orthorhombic SrN6 (space group Fddd), under an applied pressure of 7.5 GPa
functional: AM05
remark: without LO-TO splitting
top optical phonon: 2200 cm-1

monoclinic LaHfN2I (space group P21/m), under an applied pressure of 2 GPa
functional: DFT-PBEsol
volume: 22 Å³/atom

TaNb2Mo3Al2 (space group C2)
functional: r2SCAN+D3(BJ)-ATM
volume: 16 Å³/atom

rhombohedral NaLi4NBr2 (space group R-3m)
functional: DFT-r2SCAN
energy of formation: -1.2 eV/atom

orthorhombic Cd3ZnTe4 (space group Pmm2)
functional: Stillinger-Weber (force field)
volume: 32 Å³/atom

rhombohedral Ra4AsP3H4 (space group R3m)
functional: DFT-r2SCAN
hole mass (harmonic mean over directions): 0.356 m_e
highest zone-centre vibration of the computed cell: 2219 cm⁻¹
energy of mixing from RaAsH and RaPH in the R3m structure: 1.805 meV/atom

tetragonal TaNbAl6 (space group P4/mmm)
functional: PBEsol+DMFT
largest lasting moment of a d shell in the paramagnet: 0.296 μB
largest instantaneous moment of a d shell: 1.765 μB
mass enhancement of the quasiparticles: 1.083

tetragonal TaPt (space group P4/nmm)
functional: DFT-HSE06
remark: doubtful: it includes the strain energy of another functional's geometry
energy of formation: -0.8 eV/atom

tetragonal LaRu2Al2 (space group I4/mmm), constrained to the LaRu2Ga2 lattice
functional: DFT-r2SCAN
density of states within about 0.2 eV of the Fermi level: 0.529 states/eV per atom
Drude plasma energy (mean over directions): 3.829 eV
Drude plasma energy (in the basal plane): 3.264 eV
Drude plasma energy (along c): 4.761 eV
resistivity times mean free path, ρλ (mean over directions): 15.56 10⁻¹⁶ Ω m²
resistivity times mean free path, ρλ (in the basal plane): 21.93 10⁻¹⁶ Ω m²

rhombohedral Ga3B2P3Sb2 (space group R3m), (0001)-plane biaxial strain: -0.5%
functional: DFT-PBEsol
volume: 19 Å³/atom

tetragonal HfZr3Hg2 (space group P4mm)
functional: DFT-r2SCAN
remark: without LO-TO splitting
top optical phonon: 201 cm-1

tetragonal VRhZn (space group P4/nmm)
functional: PET-OMAD-S (machine-learned potential)
lowest optical phonon at the zone centre (negative if imaginary): 102.5 cm⁻¹

AlB2-type ScZn2
functional: DFT-PBEsol
energy of formation: -0.4 eV/atom

cubic NbMn4In (space group F-43m)
functional: HSE12s
density of states within about 0.2 eV of the Fermi level: 0.122 states/eV per atom
spin polarisation near the Fermi level: -33.29 %
shear modulus (Hill average): 63.99 GPa
Young's modulus (Hill average): 148.9 GPa
elastic constant C11: 145.8 GPa
elastic constant C12: 37.86 GPa

tetragonal Ag3CoAl4 (space group P4/mmm)
functional: DFT (LDA)
computed band gap: 0.0 eV

monoclinic BaAu2As2 (space group P21/m)
functional: DFT-HSE06
density of states within about 0.2 eV of the Fermi level: 0.345 states/eV per atom